Crystal & Case & Method & Remark & Result \\
\hline
sulfur vacancy with an added fluorine atom near the interface of amorphous HfO$_2$ deposited on monolayer MoS$_2$ & 1.5 Å into the monolayer MoS2 from interface 1 & HSE06+D3(BJ) & one site in one model; one charge is only metastable; this method missed its lab check & energy separation from the monolayer MoS$_2$ VBM up to the (-1/-2) transition level 2.45 eV \\
interstitial H near the interface of amorphous Al2O3 on monolayer MoS2 & 2.4 Å into the amorphous Al2O3 from interface 1, bonded to 1 O at charge +1, bonded to 1 H at charge -1 & HISS & one site in one model; a metastable level in HSE06; the defect moves or rebonds away from this site; the same calculation in HSE06 missed its lab check & energy separation from the monolayer MoS$_2$ VBM up to the (0/-1) transition level 1.36 eV \\